Calculations on a polar orthorhombic Hf0.5Zr0.5O2(001) thin film (space group Pca2_1) with silicon-terminated CoSi2(001) top and bottom electrodes shorted together (8 cation planes thick, ordered alloy, fluorite-type CoSi2 strained to fit the film, abrupt single-domain model, polarization counted from cubic fluorite, with 1/2 N added for each outermost cation at its top interface, polarized away from the top interface, at the interface that the polarization points toward) with r2SCAN+rVV10 (remark: not checked against measurements; the electrode is strained by up to 5.1%) yield a 2D density of O(film)···Si(electrode) close contacts of 7.6 per nm², a closest O(film)···Si(electrode) contact of 1.73 angstrom, an average O(film)–Si(electrode) contact distance of 1.73 angstrom, a 2D density of Hf(film)···Si(electrode) close contacts of 15.1 per nm², a closest Hf(film)···Si(electrode) contact of 2.81 angstrom and an average Hf(film)–Si(electrode) contact distance of 2.95 angstrom.